Crystal  Symmetry  Case  Theory  Remark  Result
single water molecule incorporated molecularly or as two hydroxyl groups in amorphous indium gallium zinc oxide (In:Ga:Zn = 1:1:4)  -  mean over sites at the edges of voids, E_F at the conduction-band minimum, relative to water vapour  HISS  a learned potential made the glass; not checked against measurements, and a related check on crystals missed; without dispersion  formation energy (charge 0, as a whole molecule) -0.56 eV
amorphous InGaZnO_x (In/Ga/Zn molar ratio 4/1/1)  -  In atom (bonded to 6 O; 3.98 Å from the defect) at interstitial H (charge -1; as H on metal; nearest metals Ga at 1.6 Å, Zn at 1.8 Å, In at 2.5 Å, Zn at 2.7 Å and Ga at 3.1 Å)  LAK on r²SCAN geometries  such values missed their lab check, which had only other elements; a learned potential made the glass; usually not the lowest form at this charge; includes a lasting rearrangement of the glass  quadrupole coupling C_Q of ¹¹⁵In 163 MHz
amorphous InGaZnO4  -  Zn atom (bonded to 5 O; 2.29 Å from the defect) at an O vacancy holding one H (charge -1; as H on metal; the missing O was bonded to 1 In and 2 Ga; nearest metals Ga at 1.7 Å, Ga at 1.8 Å, In at 2.4 Å, Zn at 2.8 Å and Zn at 3.2 Å)  DFT-r2SCAN  such values missed their lab check; a learned potential made the glass; metals trap two of the electrons, and in HSE06 such forms are almost never as stable as charge +1  quadrupole coupling C_Q of ⁶⁷Zn -18.7 MHz; field-gradient asymmetry η 0.52
gaseous P(OH)2  -  name: dihydroxophosphorus  binary-encounter-Bethe (BEB) theory on G0W0 levels//ωB97X-D3(BJ)  not checked against measurements  total electron-impact ionization cross section at 8 eV 0.0375 Å²; total electron-impact ionization cross section at 10 eV 0.292 Å²; total electron-impact ionization cross section at 12 eV 0.550 Å²; total electron-impact ionization cross section at 15 eV 1.23 Å²; total electron-impact ionization cross section at 20 eV 2.68 Å²; total electron-impact ionization cross section at 30 eV 4.90 Å²
reaction of H3PO4 with Si(OH)3–OSi(OH)3 (model compound for SiO2) that cleaves the Si–O linkage in aqueous solution  -  no added explicit water, 1 mol L⁻¹ etchant, associative reaction path  ωB97M-V/C-PCM//B3LYP-D4  this method missed its lab check  Gibbs energy barrier at 25 °C (largest rise from the reactants or any minimum reached first) 78.3 kJ/mol; log10 of the Eyring rate per bond in s⁻¹ (25 °C, 1 mol/L of etchant) -0.9
a single Ag adatom on Ti(0001) under 1.5% of biaxial compression  -  -  r²SCAN+rVV10  this method missed its lab check on metal adatoms  adsorption energy from the free atom (negative if bound) -3.040 eV
TiSi2  Cmcm  free-standing 4.96 nm thick (010) film, 36 atomic layers, both faces Si-terminated and cut 1.99 Å above the next Ti layer, 300 K, current along [100]  DFT-r2SCAN  not checked against measurements  ballistic conductance per width 23.7 G₀/nm; ballistic conductance per cross-sectional area 0.370 ×10¹⁵ S/m²; ratio to the bulk's ballistic conductance per area 1.02; ratio to the bulk's conductivity (at the same constant relaxation time) 0.952
a 4-layer stack of InSe in AbbA BccB AbbA BccB stacking  -  sites lettered from the bottom, anions in capitals  rev-vdW-DF2  not checked against measurements; sensitive to the choice of valence shells  interlayer binding energy (per interface) 15.87 meV/Å²
reaction SiH3* → SiH2* + H* on Si-terminated IrSi(011) (axes b < a < c) precovered with 15.3 Si per nm²  -  simulation cell of 1.57 nm² in the surface plane  harmonic transition-state theory on rev-vdW-DF2  this method missed its lab check on clean surfaces' barriers; the layer is metastable  log10 of the forward rate constant in s⁻¹ (200 °C) 4.6; log10 of the forward rate constant in s⁻¹ (300 °C) 6.0; log10 of the forward rate constant in s⁻¹ (400 °C) 7.0
aqueous [Cd(CH2N5)2(H2O)4]  -  distorted octahedral, singlet, ligand bound by 2 ring N; ligand, in any protonation state: 5-aminotetrazolate  ωB97M-V/SMD//B3LYP-D4 with no outer waters  -  intrinsic atomic orbital charge on Cd 1.55 e; mean intrinsic atomic orbital charge per 5-aminotetrazolate ligand -0.77 e; mean intrinsic atomic orbital charge per water ligand 0.00 e; intrinsic atomic orbital charge on the most positive H 0.423 e
HfF4(-111)  -  ligand transfer F* + Hhfac → hfac* + HF, which hands hfac to a top Hf atom (originally bonded to 6 F), lateral cell area of 1.78 nm²  rev-vdW-DF2//r²SCAN+rVV10  not checked against measurements  energy of the most strongly bound state found (relative to the separated reactants) -1.13 eV; reaction energy (from the most strongly bound state found to the separated products) 0.77 eV
AlN  -  substitutional O impurity at the N site adjacent to a N-site vacancy, charge state -2, Cs symmetry  DFT-r2SCAN  -  mean distance from O to 2 Al neighbours (for the defect's O) 1.808 Å; net spin moment 0 μB